First-principles data

compound	symmetry	case	theory	theoretical widest gap near the Fermi level [eV]	theoretical gap between filled and empty levels [eV]	observed
BaSnS2	P21/c	Sr substituting for Ba, 1 in 8	PBE+D3(BJ)	1.532	1.532	undoped BaSnS2 (monoclinic, P21/c): band gap = 2.4 eV
SiO2	P-1	neutral Si vacancy (site 1 of 2), 36-atom cell	PBEsol	4.088	0.510	undoped SiO2 (phase not stated): band gap = 9.0 eV (indirect)
Ga5AlN5P	R3, No. 146	neutral P_N defect (site 3 of 3), 24-atom cell	PBE+D3(BJ)	0.799	0.799	-
GeO2	Pa-3	neutral O vacancy, 24-atom cell	HSE06	1.899	1.899	undoped GeO2 (rutile, P42/mnm): band gap = 4.68 eV